Calculated properties

Calculations on Nb4Rh4Sn3Sb in P-43m (+0.5% biaxial strain in the (111) plane) with r2SCAN yield a DOS near E_F (about ±0.4 eV) of 0.887 states/eV per atom, an elastic strain energy of 0.801 meV atom⁻¹ and a mean biaxial stress (tension positive) of 1.285 GPa. Calculations on Nb6PtGa in Pm-3 (on the lattice of Mo6PtGa) with LDA yield a calculated band gap of 0.00 eV. Calculations on SnSb2S2Te2 in R3m with r2SCAN+rVV10 yield a ΔE_f of -0.25 eV atom⁻¹. Calculations on AlAsO4 in P3121 (biaxially strained by -0.75% in the (0001) plane) with DD-RSH-CAM yield a calculated minimum direct band gap of 9.486 eV.